First-principles data

Task: estimate the HSE06-D3(BJ)//r2SCAN+rVV10 result for the etch step (*Ge)(*GeH)2Ge(OH) + H2O(g) + NH3(g) → (*Ge)(*GeH)Ge(OH)2 + *GeH2 + NH3(g) (H2O breaking the Ge-Ge chain bond, with NH3 as the proton's relay) on Ge(110), with one H on each top Ge atom (1.36 nm² cell) (remark: its k-points omit Γ, so the gap may be too wide).
Answer: computed E$_{g}$ of the thin slab before reaction, surface states included 2.47 eV, position of the slab's highest filled level prior to reaction, with the vacuum level set to zero -5.30 eV, position of the slab's lowest empty level prior to reaction, with the vacuum level set to zero -2.84 eV, computed thin-slab energy gap at the reaction saddle point, taking surface states into account 2.34 eV, computed HOMO–LUMO gap of the thin slab after the step (including surface states, any gaseous product removed) 2.40 eV and E$_{HOMO}$ − E$_{vac}$ of the slab (after the step, any gaseous product desorbed) -5.28 eV